Crystal	System	Theory	Remark	Relative Gibbs energy of TS3 (Ti-N scission, 25 °C, separated reactants = 0) [kJ mol⁻¹]
aqueous cleavage of the Ti-N bond of Ti(NH2)3-NHTi(NH2)3 (a cluster model of a nitrogen-rich nitride of Ti) by HF with H3O⁺	with 3 extra waters treated explicitly, 1 mol L⁻¹ preassembled etchant, metal first coordinates the incoming group	PBE0-D3(BJ)/SMD//B3LYP-D4	this method missed its lab check; the vibrations don't confirm a saddle; includes the metal's uptake of water; the metal may hold too few waters; forms with a further bridge, which can be much lower, were left out	-427.7